DFT results

## gas-phase reaction SiF3I + HI → SiF2I2 + HF
ωB97X-D3(BJ) results
Si-F distance (reacting bond in the first reactant): 1.58 Å
Si-F Mayer bond order (reacting bond in the first reactant): 1.19
Hirshfeld charge on the Si in the first reactant: 0.53 e
H-I distance (reacting bond in the second reactant): 1.61 Å
H-I Mayer bond order (reacting bond in the second reactant): 0.99

## TS of the ligand exchange MoH(O)2F(g) + SiH4(g) → MoH2(O)2(g) + SiH3F(g), singlet PES
ωB97X-D3(BJ) results
Si-F distance (forming bond): 1.84 Å
Si-F Mayer bond order (forming bond): 0.56